Simulation summary

HSE06-D3(BJ) on r2SCAN+rVV10 geometries gives a bilayer of BiTeI (Te-Bi-I from the bottom) midway between AbC AbC and AbC BcA stacking (stacking written from the bottom layer up, anion sites capitalized) (remark: not checked against measurements; sensitive to the layer spacing, which this method didn't relax) an interlayer sliding energy measured from the AbC AbC registry of 41.38 meV per unit cell.
r2SCAN+rVV10 gives a HfSSe monolayer (S-Hf-Se from the bottom) on HfS<sub>2</sub>, the upper layer displaced by 7/12 of the long diagonal of the cell relative to AbC CaB stacking (sites lettered from the bottom, anions upper-case, strained to a shared lattice, AbC AbC at 1/3) (remark: not checked against measurements) an interlayer sliding energy measured from the AbC AbC registry of 23.58 meV per unit cell, a vdW gap d<sub>vdW</sub> (atomic plane to atomic plane) of 3.182 angstrom and a Δφ (electrostatic potential in vacuum, above minus below) of -36.9 mV.
r2SCAN+rVV10 gives ZrSSe(S-Zr-Se)/SnSe<sub>2</sub> in AbC BcA stacking, ZrSSe on top and its atoms listed from the bottom (site order bottom to top, uppercase = anion, coherently strained layers) (remark: not checked against measurements) an interlayer sliding energy measured from the AbC AbC registry of 14.15 meV per unit cell, a vdW gap d<sub>vdW</sub> (atomic plane to atomic plane) of 3.171 angstrom, a Δφ (electrostatic potential in vacuum, above minus below) of -54.7 mV, a rigid-layer shear mode frequency of 12.0 cm^-1, a layer-breathing phonon frequency with the layers treated as rigid of 29.2 cm^-1 and an electron transfer from the bottom layer to the top layer of -0.82 ×10¹² cm⁻².
r2SCAN+rVV10 predicts that a parallel bilayer of CdI2-type ZnCl2 on PtS2 with its upper layer shifted 7/12 of the cell's long diagonal from AbC CaB stacking (sites lettered from the bottom, anions in capitals, strained to a common lattice, AbC AbC is at 1/3) (remark: not checked against measurements) has an interlayer sliding energy measured from the AbC AbC registry of 5.13 meV per unit cell, a vdW gap d<sub>vdW</sub> (atomic plane to atomic plane) of 3.166 angstrom and a Δφ (electrostatic potential in vacuum, above minus below) of 124.7 mV.
r2SCAN+rVV10 gives a parallel bilayer of CdI2-type CaBr2 with its upper layer shifted 1/6 of the cell's long diagonal from AbC CaB stacking (A/B/C lettering from the lowest plane up, upper case for anions, AbC AbC at a shift of 1/3) (remark: not checked against measurements) an interlayer sliding energy measured from the AbC AbC registry of 41.15 meV per unit cell and a vdW gap d<sub>vdW</sub> (atomic plane to atomic plane) of 3.619 angstrom.
HSE06-D3(BJ) on r2SCAN+rVV10 geometries gives ZrSSe(S-Zr-Se)/SnS<sub>2</sub> in AbC BcA stacking, ZrSSe on top and its atoms listed from the bottom (site order bottom to top, uppercase = anion, coherently strained layers) (remark: not checked against measurements; sensitive to the layer spacing, which this method didn't relax) an interlayer sliding energy measured from the AbC AbC registry of 23.58 meV per unit cell.